MgAg2Ge (space group P4/mmm) / r2SCAN meta-GGA / N_4d(EF) of Ag in states/(eV·Ag atom) 0.053 / N_4s(EF) of Ge in states/(eV·Ge atom) 0.041 / N_4p(EF) of Ge in states/(eV·Ge atom) 0.64
USnSe3 (space group P21/m) / r²SCAN+rVV10 / calculated band-gap energy 0.21 eV
Y8C3OS4 (space group R-3m) / r2SCAN meta-GGA / S 3p electron count per atom (filled states) 4.7 / mean energy of the filled sulfur 3p states measured from the Fermi level -4.83 eV
BaSr2Ga4 (space group Immm) / r2SCAN meta-GGA / plasma frequency ωp 2.42 eV / rms band velocity at the Fermi level 2.91 ×10⁵ m/s / bulk resistivity × electron mean free path 27.3 ×10⁻¹⁶ Ω m² / minimum plasma frequency 1.95 eV / ħω_p (max) 3.06 eV / resistivity–mean free path product along the best axis 16.7 ×10⁻¹⁶ Ω m²
CaNiSi (space group C2/m) / r2SCAN meta-GGA / electronic density of states at the Fermi level N(EF) 0.51 per eV per atom
C16H20F12O4 (space group P-1) / r²SCAN+rVV10 / distance between the nearest carbon and hydrogen atoms 1.09 Å / distance between the nearest carbon and fluorine atoms 1.34 Å / distance between the nearest carbon and oxygen atoms 1.38 Å
Ti4GeC3 (space group P63/mmc) / r2SCAN meta-GGA / imaginary dielectric function ε2 (interband only) at 3 eV 15 / imaginary dielectric function ε2 (interband only) at 5 eV 11
TlNiAtO6 (space group P312) / r²SCAN+U / on-site magnetic moment m_Ni 1.66 μ_B / on-site magnetic moment m_O 0.04 μ_B
Mn4GeC2As (space group P-6m2) / r2SCAN meta-GGA / imaginary dielectric function ε2 (interband only) at 0.5 eV 41 / imaginary dielectric function ε2 (interband only) at 0.75 eV 46 / imaginary dielectric function ε2 (interband only) at 1 eV 37 / imaginary dielectric function ε2 (interband only) at 1.25 eV 35 / imaginary dielectric function ε2 (interband only) at 1.5 eV 29 / imaginary dielectric function ε2 (interband only) at 2 eV 22
Ba2FeRhO6 (space group Fm-3m) / r²SCAN+U / distance between the nearest rhodium and oxygen atoms 1.98 Å / distance between the nearest iron and oxygen atoms 2.03 Å / distance between the nearest barium and oxygen atoms 2.84 Å
Y3IrIn3Ge2 (space group P-62m) / r2SCAN meta-GGA / Vzz(Ge) -9.40 ×10²¹ V/m² / quadrupole asymmetry parameter for germanium 0.00 / magnitude of CQ(Ge) 44.5 MHz / highest pure quadrupole resonance frequency of germanium 7.42 MHz
Hf3Te4 (space group C2/m) / r²SCAN+rVV10 / Hf 5d electron count per atom (filled states) 3.2 / mean energy of the filled hafnium 5d states measured from the Fermi level -2.86 eV / Te 5s electron count per atom (filled states) 1.7 / mean energy of the filled tellurium 5s states measured from the Fermi level -12.30 eV / Te 5p electron count per atom (filled states) 4.3 / mean energy of the filled tellurium 5p states measured from the Fermi level -3.98 eV